First-principles data

a single Pt adatom at a B step (with a triangular microfacet) of Ag(111) by transition-state theory on PBEsol with r²SCAN+rVV10's prefactor (remark: the same calculation in r2SCAN+rVV10 missed its lab check on barriers; the adatom is metastable, as it's lower once it enters or rearranges the surface; only a scale, as the barrier is under 3 kT) => hop frequency per pathway on the terrace at 25 °C 2.4e+11 s⁻¹, hop frequency per pathway on the terrace at 100 °C 3.4e+11 s⁻¹, hop frequency per pathway on the terrace at 250 °C 4.9e+11 s⁻¹, hop frequency per pathway on the terrace at 400 °C 6e+11 s⁻¹
Zr monomer at an A step (square microfacet) on Al(111) by transition-state theory on r²SCAN+rVV10 (remark: this method missed its lab check on barriers; the adatom is metastable, as it's lower once it enters or rearranges the surface) => hop frequency per pathway on the terrace at 25 °C 7.1e+09 s⁻¹, hop frequency per pathway on the terrace at 100 °C 2.2e+10 s⁻¹, hop frequency per pathway on the terrace at 250 °C 8.1e+10 s⁻¹
Nb monomer at an A step (square microfacet) on Pd(111) by transition-state theory on RPBE with PBEsol's prefactor (remark: the same calculation in r2SCAN+rVV10 missed its lab check on barriers; the adatom is metastable, as it's lower once it enters or rearranges the surface; the program warned about an electronic state; the slab's magnetism may be an artefact; the prefactor is assumed, and may be tenfold off; only a scale, as the barrier is under 3 kT) => hop frequency per pathway on the terrace at 250 °C 4.3e+11 s⁻¹, hop frequency per pathway on the terrace at 400 °C 7.1e+11 s⁻¹
Ag monomer at an A step (square microfacet) on Zn(0001) by transition-state theory on r²SCAN+rVV10 (remark: this method missed its lab check on barriers; only a scale, as the barrier is under 3 kT) => hop frequency per pathway on the terrace at 25 °C 1.3e+12 s⁻¹, hop frequency per pathway on the terrace at 100 °C 1.3e+12 s⁻¹, hop frequency per pathway on the terrace at 250 °C 1.3e+12 s⁻¹, hop frequency per pathway on the terrace at 400 °C 1.3e+12 s⁻¹
Zr monomer at an A step (square microfacet) on Os(0001) by transition-state theory on RPBE with r²SCAN+rVV10's prefactor (remark: the same calculation in r2SCAN+rVV10 missed its lab check on barriers) => hop frequency per pathway on the terrace at 25 °C 1.6e+06 s⁻¹, hop frequency per pathway on the terrace at 100 °C 2.9e+07 s⁻¹, hop frequency per pathway on the terrace at 250 °C 7.5e+08 s⁻¹, hop frequency per pathway on the terrace at 400 °C 4.6e+09 s⁻¹
Ir/Zr(0001) (single adatom, B step, triangular microfacet) by transition-state theory on PBEsol (remark: the same calculation in r2SCAN+rVV10 missed its lab check on barriers) => hop frequency per pathway on the terrace at 25 °C 850000 s⁻¹, hop frequency per pathway on the terrace at 100 °C 1.7e+07 s⁻¹, hop frequency per pathway on the terrace at 250 °C 5.4e+08 s⁻¹, hop frequency per pathway on the terrace at 400 °C 3.7e+09 s⁻¹
a single Au adatom at a close-packed step of Ta(110) by transition-state theory on PBEsol (remark: the same calculation in r2SCAN+rVV10 missed its lab check on barriers) => hop frequency per pathway on the terrace at 25 °C 49000 s⁻¹, hop frequency per pathway on the terrace at 100 °C 1.4e+06 s⁻¹, hop frequency per pathway on the terrace at 250 °C 6.4e+07 s⁻¹, hop frequency per pathway on the terrace at 400 °C 5.3e+08 s⁻¹
a single Pt adatom at an A step (with a square microfacet) of Ti(0001) by transition-state theory on RPBE with PBEsol's prefactor (remark: the same calculation in r2SCAN+rVV10 missed its lab check on barriers) => hop frequency per pathway on the terrace at 25 °C 1.4e+08 s⁻¹, hop frequency per pathway on the terrace at 100 °C 9.8e+08 s⁻¹, hop frequency per pathway on the terrace at 250 °C 8.8e+09 s⁻¹, hop frequency per pathway on the terrace at 400 °C 3e+10 s⁻¹
Ir monomer at an A step (square microfacet) on Pt(111) by transition-state theory on PBEsol (remark: the same calculation in r2SCAN+rVV10 missed its lab check on barriers; functionals disagree on its spin) => hop frequency per pathway on the terrace at 25 °C 7.1e+08 s⁻¹, hop frequency per pathway on the terrace at 100 °C 3.8e+09 s⁻¹, hop frequency per pathway on the terrace at 250 °C 2.6e+10 s⁻¹, hop frequency per pathway on the terrace at 400 °C 7.6e+10 s⁻¹
single Ni adatom at a densely packed step edge of Rh(100) by transition-state theory on RPBE with PBEsol's prefactor (remark: the same calculation in r2SCAN+rVV10 missed its lab check on barriers) => hop frequency per pathway on the terrace at 25 °C 0.78 s⁻¹, hop frequency per pathway on the terrace at 100 °C 270 s⁻¹, hop frequency per pathway on the terrace at 250 °C 210000 s⁻¹, hop frequency per pathway on the terrace at 400 °C 8.6e+06 s⁻¹
a single Mo adatom at an A step (with a square microfacet) of Au(111) by transition-state theory on r²SCAN+rVV10 (remark: this method missed its lab check on barriers; the adatom is metastable, as it's lower once it enters or rearranges the surface; only a scale, as the barrier is under 3 kT) => hop frequency per pathway on the terrace at 25 °C 7.2e+10 s⁻¹, hop frequency per pathway on the terrace at 100 °C 1.3e+11 s⁻¹, hop frequency per pathway on the terrace at 250 °C 2.5e+11 s⁻¹, hop frequency per pathway on the terrace at 400 °C 3.7e+11 s⁻¹
a single Cr adatom at an A step (with a square microfacet) of Ru(0001) by transition-state theory on RPBE with PBEsol's prefactor (remark: the same calculation in r2SCAN+rVV10 missed its lab check on barriers; functionals disagree on its spin) => hop frequency per pathway on the terrace at 25 °C 3.3e+09 s⁻¹, hop frequency per pathway on the terrace at 100 °C 1.7e+10 s⁻¹, hop frequency per pathway on the terrace at 250 °C 1e+11 s⁻¹, hop frequency per pathway on the terrace at 400 °C 2.9e+11 s⁻¹